[DFT-PBEsol] MgTe in Fm-3m, (110) surface, 8.4 Å film: electron affinity χ = 4.0 eV
[DFT-PBE] Al2 As1 Ca1 In1 in P3m1, (11-20) facet, 4.4 Å film: electron affinity χ = 3.6 eV
[DFT-r2SCAN] S1 Se1 W1, 2D slab (remark: doubtful): electron affinity χ = 3.5 eV
[HSE06@PBE] Mg2Pt3O8 in R-3m, (0001) surface, 4.8 Å film: electron affinity χ = 2.3 eV